Task: estimate the r²SCAN result for CaSrO₂ in I4₁/amd, tetragonal.
Answer: modulus of rigidity 68 GPa and Young's modulus (Y) 167 GPa

Task: estimate the GGA-PBEsol result for CoNbB₂ in Pnma, orthorhombic.
Answer: modulus of rigidity 186 GPa and Young's modulus (Y) 462 GPa

Q: What does r²SCAN give for Cu₄Nd₃Ge₄ in Immm, orthorhombic?
A: The modulus of rigidity is 60 GPa and the Young's modulus (Y) is 149 GPa.

Task: estimate the r²SCAN result for Ru₂W in I4₁/amd, tetragonal.
Answer: modulus of rigidity 132 GPa and Young's modulus (Y) 350 GPa

Q: What does r2SCAN+rVV10 give for half-Heusler SnPdTi?
A: The modulus of rigidity is 54 GPa and the Young's modulus (Y) is 144 GPa.

Task: estimate the r²SCAN result for Al₈Mn₄Th in I4/mmm, tetragonal.
Answer: modulus of rigidity 74 GPa and Young's modulus (Y) 177 GPa

Task: estimate the r²SCAN result for Lu₂Pb₂O₇ in Fd-3m, cubic.
Answer: modulus of rigidity 81 GPa and Young's modulus (Y) 208 GPa

Task: estimate the r²SCAN result for Ti₃N₂ in R-3c, rhombohedral.
Answer: modulus of rigidity 143 GPa and Young's modulus (Y) 359 GPa